First-principles data

RhCu2 (P-3m1)
functional: DFT (PBEsol)
formation energy per atom: 0.04 eV/atom